{"formula": "Al₂MoO₆", "sg": "P4₂/mnm, tetragonal", "xc": "r²SCAN with independent particles and G0W0's gap, at long wavelengths", "Δn(ω→0) in the IPA": 0.138, "long-wavelength refractive index (IPA)": 2.27}
{"formula": "Cu2CdGeSe3S", "sg": "Cm", "xc": "r²SCAN+rVV10 with independent particles and HSE06's gap, at long wavelengths", "Δn(ω→0) in the IPA": 0.170, "long-wavelength refractive index (IPA)": 2.98}
{"formula": "Sb3AsTe6", "sg": "P21/m", "xc": "an independent-particle absorption spectrum (r²SCAN+rVV10, shifted to G0W0's gap)", "Δn(ω→0) in the IPA": 1.073, "polarization anisotropy of the absorption onset [eV]": 0.15, "long-wavelength refractive index (IPA)": 5.20, "high-frequency dielectric constant ε_∞ in the independent-particle approximation": 27.00, "theoretical maximum solar cell efficiency for a film 100 nm thick [%]": 5.2, "theoretical energy of the absorption threshold above the fundamental gap [eV]": 0.18}
{"formula": "Cu₂MgSnTe₄", "sg": "I-42m, tetragonal", "xc": "r²SCAN+rVV10 with independent particles and HSE06's gap, at long wavelengths", "Δn(ω→0) in the IPA": 0.194, "long-wavelength refractive index (IPA)": 3.21}